EuAu₂Ge₂ in I4/mmm
functional: DFT (PBEsol)
spin-resolved plasma frequency ωp (each spin): 3.1 eV
single-spin density of states at the Fermi energy: 0.25 per eV per atom
λep in each spin channel: 0.41
transport electron-phonon coupling constant for each spin channel: 0.44

ZnGa₂TeSe₃ in P1, electrons in the conduction band
functional: HSE06 with spin–orbit coupling
maximum power factor divided by relaxation time at room temperature with a Seebeck coefficient magnitude of at least 100 μV/K: 2.8 ×10¹⁰ W/(m K² s)
maximum power factor divided by relaxation time at 600 K with a Seebeck coefficient magnitude of at least 100 μV/K: 11 ×10¹⁰ W/(m K² s)
maximum power factor divided by relaxation time at 900 K with a Seebeck coefficient magnitude of at least 100 μV/K: 33 ×10¹⁰ W/(m K² s)

Pb₂Ge(SeO₃)₄ in P2₁/c
functional: r2SCAN meta-GGA
remark: without LO-TO splitting
top zone-centre optical mode: 833 1/cm

TiAs2O7 in C2/c
functional: r2SCAN meta-GGA
average on-site harmonic force constant for titanium: 340 N/m
average on-site harmonic force constant for arsenic: 757 N/m
average on-site harmonic force constant for oxygen: 283 N/m

YSbSe₃ in P2₁/m, p-type conduction
functional: r²SCAN with spin–orbit coupling
remark: The undoped crystal's own electrons and holes change the coefficient by 10 μV/K or more up to 10¹⁸ per cm³ at 900 K, and the second set's often at heavier doping and lower temperature too. Those values hang on the gap, and on giving electrons and holes the same relaxation time. r2SCAN usually makes a gap too narrow. HSE06 gives these bands a gap of 1.27 eV
maximum S²σ/τ at room temperature: 4.3 ×10¹⁰ W/(m K² s)
maximum S²σ/τ at 600 K: 11 ×10¹⁰ W/(m K² s)
maximum S²σ/τ at 900 K: 17 ×10¹⁰ W/(m K² s)

ZrSe in Pnma
functional: r2SCAN meta-GGA
percent expansion of the a axis for 1% volume expansion: 0.19
percent change in lattice parameter b per 1% change in volume: 0.39
percent change in lattice parameter c per 1% change in volume: 0.42

SrAgTeF in P4/nmm, electrons
functional: HSE06 with spin–orbit coupling
thermopower S with 1e+18 carriers/cm³ at 900 K: -464 μV K⁻¹
thermopower S with 1e+19 carriers/cm³ at 900 K: -270 μV K⁻¹
thermopower S with 1e+20 carriers/cm³ at 900 K: -108 μV K⁻¹

orthorhombic Mo₂C
functional: r2SCAN meta-GGA
molybdenum phonon band centre: 193 1/cm
carbon phonon band centre: 610 1/cm

MgZn3O4 in Pmn21
functional: r2SCAN meta-GGA
remark: signs depend on the cell's orientation
electro-optic tensor element r33: -3.42 pm/V
electro-optic tensor element r13: 1.50 pm/V
electro-optic tensor element r23: 1.50 pm/V
electro-optic tensor element r42: 1.24 pm/V
electro-optic tensor element r51: 1.23 pm/V

monoclinic CoAs₂
functional: r2SCAN meta-GGA
remark: without LO-TO splitting
top zone-centre optical mode: 323 1/cm

Bi₂(SO₄)₃ in R-3, p-type conduction
functional: r²SCAN with spin–orbit coupling
remark: The holes are so heavy that they may hop rather than move in bands, which the calculation assumes
thermopower S with 1e+18 carriers/cm³ at 600 K: 816 μV K⁻¹
thermopower S with 1e+19 carriers/cm³ at 600 K: 618 μV K⁻¹
thermopower S with 1e+20 carriers/cm³ at 600 K: 419 μV K⁻¹
thermopower S with 1e+21 carriers/cm³ at 600 K: 217 μV K⁻¹

Rb₂NaBiF₆ in Fm-3m, p-type conduction
functional: HSE06 with spin–orbit coupling
remark: The holes are so heavy that they may hop rather than move in bands, which the calculation assumes
thermopower S with 1e+18 carriers/cm³ at 900 K: 838 μV K⁻¹
thermopower S with 1e+19 carriers/cm³ at 900 K: 639 μV K⁻¹
thermopower S with 1e+20 carriers/cm³ at 900 K: 440 μV K⁻¹
thermopower S with 1e+21 carriers/cm³ at 900 K: 237 μV K⁻¹

Cu2MgSiSeS3 in Cm
functional: r2SCAN meta-GGA
centre of the most intense infrared absorption band: 494 1/cm
integrated molar absorption coefficient of the strongest IR band: 646 km/mol
ΣI_IR: 2452 km/mol
highest longitudinal-optic (LO) polar mode frequency: 527 1/cm

Sc₃AlO in Cmcm
functional: r2SCAN meta-GGA
ħω_max: 51 meV

Sr₂Mn₂SnO₈ in C2/m, temperature: 300 K
functional: r²SCAN+U
a-axis phonon thermal conductivity κph: 9.4 W/m·K
LTC along the b-axis: 9.7 W/m·K
κ_lat (c axis): 14 W/m·K

Zn2ScSbO6 in R3
functional: r2SCAN meta-GGA
zinc phonon band centre: 169 1/cm
scandium phonon band centre: 281 1/cm
antimony phonon band centre: 243 1/cm
oxygen phonon band centre: 446 1/cm